Simulation summary

When HfNbN₂ (P6̄m2) is calculated with r2SCAN, the elastic constant C13 is 149.0 GPa, the elastic constant C33 is 609.7 GPa, the elastic constant C44 is 141.2 GPa, the Drude plasma energy (mean over directions) is 4.282 eV, the Drude plasma energy (in the basal plane) is 3.584 eV and the Drude plasma energy (along c) is 5.415 eV.

We ran LDA on GePbC2 (P-4m2) and found that its elastic constant C13 is 98.06 GPa, its elastic constant C33 is 258.6 GPa, its elastic constant C44 is 143.2 GPa, its Poisson's ratio (Hill average) is 0.200, its longitudinal speed of sound in a polycrystal is 5.808 km/s and its transverse speed of sound in a polycrystal is 3.555 km/s.